Computed values

When the substitutional-interstitial Ru-H pair (Ru on the Al site) in Al (Fm-3m) (108-site supercell, pair distance 1.72 Å, no shared host neighbors, H coordinated to 3 Al) is calculated with DFT-r2SCAN, the shortest H-Al distance is 1.88 Å.